gas-phase dissociative ionization e⁻ + Ru(allyl)(CO)2 → Ru(allyl)(CO)⁺ + CO + 2 e⁻; B2GP-PLYP-D3(BJ)//ωB97X-D3(BJ) (remark: not checked against measurements); reaction threshold energy from thermochemistry at 0 K 9.12 eV